{"compound": "N replacing O in the TiN(001) / a-SiO2 / TiN(001) stack with 1.7 O atoms per nm² in excess", "system": "9.7 Å from the electrode's outer plane at interface 1, in the amorphous SiO2, at a site bonded to 2 Si, 8.6×10¹³ per cm²", "method": "HSE", "remark": "one site in one model; a lone defect's would differ; not checked against measurements", "ΔEf at the gate-electrode Fermi level, N2 and O2 molecules as references [eV]": 4.66}
{"compound": "(11-20) facet of α-AlF3", "system": "reaction Al* + F* + Hacac(g) → Al(acac)* + HF(g) at a top Al atom (originally bonded to 5 F), 1.39 nm² cell", "method": "ωB97M-V//r2SCAN+rVV10", "remark": "not checked against measurements", "energy change on ligand uptake [eV]": -1.58}